Simulation summary

unsupported 6-cation-layer slab model of the rutile (P42/mnm) TiO₂ (110) surface, 2×1 cell, bare, doped with 2 La for Ti and 1 O vacancy per 38 Å² cell, dopants in the second cation layer; one-shot HSE06 on r2SCAN+rVV10 orbitals and geometries (remark: the same calculation in r2SCAN+rVV10 missed its lab check); energy of segregation from the slab's innermost layers (negative when energetically favourable) -0.047 eV per La
Pd_Ta in a-Ta₇₅Si₂₅, mean over sites; RPBE on r2SCAN geometries (remark: not checked against measurements; a learned potential made the glass); formation energy of the substitutional atom, bulk Pd and Ta references -0.36 eV
GaP (F-43m) with Cd on 1.56% of the Ga sites (3.9×10²⁰ cm⁻³), periodic array of neutral dopants, at the undoped r2SCAN lattice, no spin-orbit coupling; r2SCAN (remark: not checked against measurements); L-valley energy relative to the conduction band minimum in the undoped host 0.184 eV; doping-induced change in the conduction valley offset EL − Ec -0.005 eV; energy separation of the Γ valley from the lowest conduction band minimum in the undoped crystal 0.486 eV; Γ-valley energy relative to the conduction band edge (doped minus undoped) -0.013 eV
In-Ga-Zn oxide (amorphous, 2:3:1 metal atomic ratio), Zn atom (bonded to 4 O; 3.43 Å from the defect) at an O vacancy with one H 2.5 Å away (charge -1; as H on metal; the missing O was bonded to 2 Ga and 1 Zn; the metals nearest to the vacant site are Ga at 1.4 Å, Zn at 1.6 Å, Ga at 2.9 Å, Ga at 3.4 Å and Zn at 3.4 Å); LAK on r2SCAN geometries (remark: such values missed their lab check; a learned potential made the glass; metals trap two of the electrons, and in HSE06 such forms are almost never as stable as charge +1; the sign means little, as η is near 1); zinc-67 quadrupolar coupling C_Q 21.4 MHz
HfZrO₄ (HZO) (Pc), La_Hf–W_Hf pair, polar orthorhombic phase, Hf and Zr in alternate (001) planes, charge -1, spin 1, about C1 symmetry, nucleus: Zr with 7 O at 2.03 to 2.26 Å, 3.45 Å from the atom with the most spin; r2SCAN on HSE06 geometries (remark: hardly checked against measurements for such a metal; the isotropic part lacks core polarization; in a test radical the isotropic part was over 25% off the all-electron value); axial hyperfine parameter b of ⁹¹Zr (defined by A∥ = a + 2b) -0.28 MHz
amorphous In-Ga-Zn oxide (In:Ga:Zn = 4:1:1), O atom (neighbours Ga at 1.85 Å (which has 4 O), In at 2.02 Å (5 O), In at 2.09 Å (5 O)), defect-free, quenched sample 6, rearranged to a lower form, 1 eV broadening, energy scale calibrated to ZnO's measured peak; LAK with a full core hole on r2SCAN geometries (remark: not checked against measurements; a learned potential made the glass); O K-edge XAS peak cross-section (1st of 3 peaks) 0.79 Mb; O K-edge absorption cross section at the 2nd of 3 peaks 0.96 Mb; σ_peak (O K-edge XAS, peak 3 of 3) 0.31 Mb
(111)-oriented rock-salt MgO/ZnO superlattice, 1 and 1 cation planes in turn, stress-free; PBEsol (remark: not checked against measurements); total energy referenced to 0.5 NaCl-type MgO plus 0.5 wurtzite-type ZnO 105.5 meV per formula unit
Mo (Im-3m), Os on Mo's site; r2SCAN (remark: not checked against measurements); solution energy of Os relative to bulk Os 0.51 eV
pristine NiO(100) surface, etch step SOCl2(g) → Cl (on 1 Ni) + SOCl (on 2 Ni and 1 O), with the surface's Ni-O parted (SOCl2 breaking its S-Cl bond), 1.38 nm² cell; r2SCAN+rVV10 (remark: not checked against measurements; no Hubbard U); energy of reaction, separated reactants to product -1.55 eV
cubic Ir (iridium) (Fm3̄m), O-S pair (both atoms off-center substitutionals on Ir sites), 108-site supercell, 5.41 Å apart, on lattice sites 4.72 Å apart, sharing no host neighbours, O beside 3 Ir, S beside 4 Ir; RPBE on rescaled r2SCAN geometries (remark: the same calculation in r2SCAN missed its lab check on indium's pairs in Cu and Ag; may include binding to the vacancies beside the guests); pair binding energy (positive when binding is favorable) 0.031 eV
4H-SiC (P63mc), Cl on C's site next to vanadium (V, which isn't a vacancy) on Si's site, 4H polytype, charge +3, spin 1/2, on the quasi-cubic site of C and the quasi-cubic site of Si, about Cs symmetry, nucleus: V with 4 C at 1.88 to 2.22 Å, 1 Cl at 2.47 Å and 3 Si at 2.57 to 2.62 Å, part of the defect and with the most spin; r2SCAN on HSE06 geometries; Voronoi atomic spin population ρ 0.922 electrons
single niobium adatom at the B-type step edge, with its triangular microfacet, on palladium (111); transition-state theory on r2SCAN+rVV10 with PBEsol's prefactor (remark: this method missed its lab check on barriers; the adatom is metastable, as it's lower once it enters or rearranges the surface; the slab's magnetism may be an artefact); single-path rate of adatom descent at the step via the hopping mechanism at 25 °C 9.6e-12 s⁻¹; single-path rate of adatom descent at the step via the hopping mechanism at 100 °C 5.2e-07 s⁻¹; single-path rate of adatom descent at the step via the hopping mechanism at 250 °C 0.13 s⁻¹; single-path rate of adatom descent at the step via the hopping mechanism at 400 °C 120 s⁻¹
β-gallium(III) oxide, Hf_Ga–Hᵢ pair, in its lowest form at each charge; r2SCAN (remark: not checked against measurements); lowest eigenvalue of the elastic dipole tensor in charge state 0 (positive for lattice expansion) 10.0 eV; second-largest principal component of the elastic dipole tensor for charge state 0 (positive if the defect expands the lattice) 14.2 eV; P1 in the 0 charge state (elastic dipole principal values ordered P1 ≥ P2 ≥ P3, positive for dilatation of the crystal) 15.1 eV
(0001) face of beta-Si₃N₄ carrying 6.0 NH₂ sites and 6.0 NH sites per nm², band of the rock of CH3 bonded to N (the lower in wavenumber of 2 such; one mode per cell) at the reacting site after the step N-Hf(NH2)(NEtMe)2* + NH3 → N-Hf(NH2)2(NEtMe)* + HNEtMe (earlier: Hf(NEtMe)4 binds at N-H and loses NEtMe as HNEtMe, then NH3 replaces the grafted group's NEtMe with NH2, releasing HNEtMe), 1.5 nm² cell; PBEsol (remark: such values missed their lab check in r2SCAN+rVV10; the product may have lower forms); harmonic frequency 1063 cm^-1
SiO₂/Si(001), Si atom (bonded to 3 O at 1.61 to 1.62 Å and 1 B at 2.09 Å; bonded to the added B; 0.3 Å into the Si from the interface) at a Si dangling bond (backed by three Si, a model of the Pb1 centre) with B in place of the Si (charge 0; 1.1 Å into the Si from the interface) in a stack; PBEsol ΔSCF on HSE06 geometries (remark: atoms' shifts narrowly missed their lab check; one small model of the interface; the frozen core made Si's shifts 12% too large in test molecules); Si 2p BE shift vs. the same atom without the defect -0.17 eV; Si 2p binding-energy shift excluding final-state screening, vs. the same atom with no defect -0.18 eV; final-state contribution to the Si 2p core-level shift relative to the same atom without the defect 0.01 eV
the gas-phase silylation MoI4 + Si2H6 → Mo(SiH3)I3 + SiH3I; ωB97M-V//ωB97X-D3(BJ) (remark: not checked against measurements); ΔrH(298 K) 12.3 kJ/mol; ΔrG(100 °C, 1 bar) 6.1 kJ/mol; ΔrG(200 °C, 1 bar) 4.2 kJ/mol; ΔrG(300 °C, 1 bar) 2.4 kJ/mol; ΔrG(400 °C, 1 bar) 0.5 kJ/mol
cubic STO, Co_Sr; r2SCAN with HSE06 band edges (remark: not converged with the cell's size; less sure for a partly filled d or f shell; the host's gap is unsure; this method missed its lab check); ε(3+/2+) − Ev 0.31 eV; Ec − ε(3+/2+) 3.02 eV
θ-aluminum oxide, V_O, on the O site with 3 Al neighbours at a mean 1.79 Å, net spin 1 μB at charge +1 and 0 μB at charge 0, in a metastable form at charge +1; HISS (remark: one charge is never the lowest (negative U); such barriers missed their lab check, and real ones can be far lower); classical electron trapping barrier from configuration-coordinate potential energy curves, defect charge +1 before capture 1.13 eV; Eb (Marcus), electron capture, q = +1 1.11 eV; classical activation energy for hole capture at charge 0, from the CC diagram 0.60 eV; Marcus barrier height for hole trapping at the defect with charge 0 0.50 eV
bare Co(0001) surface, surface Co atom (bonded to 9 Co, and to N of the adsorbate; 0.2 Å above the adsorbate-free surface's top heavy atom) beside intact adsorbed NF3, coverage 1.19 per nm²; PBEsol ΔSCF on r2SCAN+rVV10 geometries (remark: its lab check passed, but had no case like this; its calibration, in a metal, may not carry over; at best metastable, as a reacted form is lower; about the mean of a spin-split line); EB(Co 2p3/2) (EF = 0, calibrated to one experimental line) 778.25 eV
hexagonal NbSi₂ (niobium disilicide) (P6₂22), freestanding nanowire (growth direction [21̄1̄0], diameter 0.59 nm), 9 atoms per repeat, as Nb3Si6, 300 K, current along the wire; PBEsol + non-self-consistent spin-orbit coupling on rescaled r2SCAN geometries (remark: not checked against measurements; partly reconstructed from the ideal cut; functionals differ widely on its moments); ballistic conductance 2.93 G₀; ballistic conductance per unit area 0.835 ×10¹⁵ S/m²; ballistic conductance per area normalized to the bulk value 2.32; σ/σ_bulk (same constant τ) 2.02
TiN(111) with 1 ML O in the next-layer N positions and H on one third of the O, band of the rock of CH3 bonded to Si (the highest in wavenumber of 3 such; 3 modes per cell) at the reacting site after the step O-H* + SiMe3(NMe2) → O-SiMe3* + HNMe2, 0.9 nm² cell; r2SCAN+rVV10 (remark: such values missed their lab check in r2SCAN+rVV10; an idealized termination; the product may have lower forms); intensity-weighted mean harmonic frequency 868 cm^-1; harmonic band position after H → D exchange 695 cm^-1
In-Ga-Zn oxide (amorphous, 3:1:2 metal atomic ratio), hydroxyl's H at interstitial H (charge +1); LAK on r2SCAN geometries (remark: such values missed their lab check, which had only other elements; a learned potential made the glass; some sites aren't minima in HSE06; some sites include a lasting rearrangement of the glass); size of the quadrupole coupling C_Q of ²H, mean over the 6 sites where its O is bonded to 3 In 0.249 MHz
the reaction Ti(N(CH3)2)2Cl2* → Ti(CH3NCH2)(N(CH3)2)Cl2* + H* on Al-terminated Al3Ti(110) precovered with 2.9 CH3CH(CH2)CH3 per nm², 1.4 nm² cell; harmonic transition-state theory on r2SCAN+rVV10//rev-vdW-DF2 (remark: the same calculation in rev-vdW-DF2 missed its lab check on clean surfaces' barriers; the layer rearranges into a higher form than its reference, and a lower one may exist; the search may have missed a lower arrangement of the layer; may be too fast, as any rise to the separated fragments isn't counted); decadic logarithm of the forward rate coefficient in s⁻¹ at 200 °C -2.2; decadic logarithm of the forward rate coefficient in s⁻¹ at 300 °C 0.5; decadic logarithm of the forward rate coefficient in s⁻¹ at 400 °C 2.4; common logarithm of the reaction probability per surface collision from the gas phase at 300 °C, layer blocking not included -11.5
formation of SiH₃SiH₂* and SiH₃* from Si₃H₈* on the Si-terminated (110) face of Mo₃Si precoated with silicon at 8.9 at./nm², 1.35 nm² cell; RPBE//rev-vdW-DF2 (remark: not checked against measurements); reaction energy E_rxn, non-interacting separate adsorbates -1.17 eV